BiPtHf in #107; SevenNet-0 (machine-learned potential); enthalpy of formation: -0.55 eV/atom